First-principles data

compound & space group & system & theory & remark & result \\
\hline
hydroxylated w-ZnO(0001) with a bridging OH coverage of 5.6 nm⁻² & - & surface Zn atom (bonded to H and 3 O; 1.0 Å below the adsorbate-free surface's top heavy atom) beside reacted SiH4 (split into SiH3 (on O) and H (on Zn)), coverage 0.92 per nm² & PBEsol ΔSCF on r2SCAN+rVV10 geometries & its lab check passed, but had no case like this; the slab has an unscreened polarization field; the slab's own field lowers the top's lines by roughly 0.2 eV against the substrate's; its calibration, in a metal, may not carry over; other products may be lower & Zn 2p3/2 core ionization energy (relative to the vacuum level of the surface with no adsorbate, calibrated using one experimental peak) 1024.03 eV \\
the aqueous cleavage of the Si-H bond of Si-H at a corner of a ten-atom cage cut from silicon and capped with H, as on a (111) face (a cluster model of silicon) by NH2O⁻ & - & 3 further explicit waters, etchant at 1 mol/L, associative path & r2SCAN-D4/SMD//B3LYP-D4 & this method missed its lab check; the change with temperature is unreliable & log10(k$_{Eyring}$/s⁻¹) per bond at 80 °C with 1 mol/L etchant -3.2 \\
Si-doped InAlP$_{2}$ (P4̅m2), 3.12% Si_P, 6.8×10²⁰ cm⁻³ & - & ordered alloy, periodic array of neutral dopants, at the undoped r2SCAN lattice, no spin-orbit coupling & HSE06 on r2SCAN geometries & not checked against measurements; one dopant per cell can't show mixed charge states & number of free charge carriers in the host bands per impurity atom 0.00 \\
HfO$_{2}$/SiO$_{2}$/Si$_{0.5}$Ge$_{0.5}$(001) (channel strained to Si) & - & O atom (bonded to 2 Si at 1.65 to 1.66 Å with an angle of 142°; 2.1 Å from the defect's centre; 0.1 Å into the Si0.5Ge0.5 from the Si0.5Ge0.5/SiO2 interface at the channel's upper face) at a Si dangling bond (backed by one Ge, one O and one Si) with added F (charge 0; 0.2 Å into the Si0.5Ge0.5 from the Si0.5Ge0.5/SiO2 interface at the channel's upper face) in a stack & HSE06 ΔSCF & atoms' shifts narrowly missed their lab check; one small model of the interface; the alloy is an ordered stand-in; includes this model's interface dipole & O 1s binding energy shift with respect to the average peak position within the amorphous SiO$_{2}$ on top of the channel without the defect -0.86 eV \\
the transition state of the gas-phase ligand exchange MoO2(acac)2 + SiH3N(CH3)2 → MoO2(N(CH3)2)(acac) + SiH3OC(CH3)(CHC(CH3)(O)) & - & singlet path, step 2 of 2; acac: acetylacetonate & ωB97X-D3(BJ) & - & Mo–O separation for the bond that undergoes scission in the reaction 2.55 Å; Mayer bond order of the Mo–O bond broken in the reaction 0.17; Si–N separation for the bond that undergoes scission in the reaction 2.85 Å; Mayer bond order of the Si–N bond broken in the reaction 0.08; r_Mo–N (bond formed during the reaction) 1.98 Å; bond order (Mayer) of the Mo–N bond formed on going from reactants to products 0.90 \\
cubic indium oxide & - & cadmium-for-indium substitution (Cd$_{In}$), on the In site with 6 O neighbours at a mean 2.19 Å, net spin 1 μB at charge 0 and 0 μB at charge -1 & HSE06 & the host also self-traps holes; from an extrapolated curve; such barriers missed their lab check, and real ones can be far lower & classical hole trapping barrier from configuration-coordinate potential energy curves, defect charge -1 before capture 0.06 eV \\
diamond cubic Si & Fd-3m & Te on Si's site next to Zn on Si's site, in its lowest form at each charge & r²SCAN & - & lowest principal value of the force dipole tensor at defect charge q = +1, Fermi level at the top of the valence band (positive when it dilates the crystal) 4.4 eV; median eigenvalue of P$_{ij}$ for q = +1 and E$_{F}$ = E$_{v}$ (positive = lattice expansion) 10.4 eV; maximum eigenvalue of the elastic dipole tensor P$_{ij}$ for q = +1 and E$_{F}$ = E$_{VBM}$ (positive = expansive) 11.5 eV \\
tetragonal germanium dioxide & - & iron-for-germanium substitution (Fe$_{Ge}$), in its lowest form at each charge & r²SCAN & the supercell may bias an open shell's anisotropy; not checked against measurements & rate of change of the formation energy with equibiaxial tensile strain in (001), charge +1, Fermi level at the top of the valence band -2 meV/%; formation energy change per unit tensile strain under [100] uniaxial stress, q = +1, E$_{F}$ at the valence band maximum -1 meV/% \\
rutile tin dioxide & P4$_{2}$/mnm, No. 136 & indium-indium pair (In$_{Sn}$–In$_{Sn}$), charge -1, spin 1/2, about Cs symmetry, nucleus: In with 6 O at 2.06 to 2.21 Å, part of the defect, 2.21 Å from the atom with the most spin & PBEsol on HSE06 geometries & - & ¹¹⁵In nuclear quadrupole coupling constant -86.5 MHz; net unpaired spin inside the atomic Voronoi polyhedron -0.004 electrons \\
elementary step *CH$_{2}$CCHCCH → *CH$_{2}$CCHCC + *H over Sc/Si-terminated ScSi(010) (lattice parameters ordered c < a < b) & - & - & harmonic transition-state theory on r2SCAN+rVV10//rev-vdW-DF2 & the same calculation in rev-vdW-DF2 missed its lab check on barriers & log₁₀ of the forward rate constant k$_{f}$ (s⁻¹) at 200 °C -1.8; log₁₀ of the forward rate constant k$_{f}$ (s⁻¹) at 300 °C 0.9; log₁₀ of the forward rate constant k$_{f}$ (s⁻¹) at 400 °C 2.9; log10 of the reverse reaction rate per site in s⁻¹ at unit coverages and 300 °C 3.7; reactive sticking coefficient at 300 °C (log10) 0.0 \\
single Cl-for-O substitution in an amorphous oxide with cation composition In:Ga:Zn = 2:3:1 & - & at an O site originally bonded to Ga at 1.94 Å, Ga at 2.06 Å, In at 2.23 Å, In at 2.37 Å & r²SCAN & a learned potential made the glass; not checked against measurements; one site in one model & Fermi level, counted upwards from the conduction band minimum, at which the ion takes two electrons and parts into a neutral O vacancy and a distant ion (charge +1) 1.03 eV \\
hydroxyl-covered β-Ga$_{2}$O$_{3}$(010) surface bearing 5.8 terminal and 5.8 bridging OH groups nm⁻² & - & reaction O-H* + Ga(acac)3 → O-Ga(acac)2* + Hacac (first ligand exchange), 1.37 nm² cell & rev-vdW-DF2//r2SCAN+rVV10 & not checked against measurements & reaction energy ΔE, separated reactants → separated products 0.01 eV; energy of reaction from isolated reactants to isolated products, at the best site identified -0.75 eV; energy of reaction from isolated reactants to adsorbed products, before any product desorbs -0.84 eV; desorption energy E$_{des}$ (gaseous product) 0.85 eV \\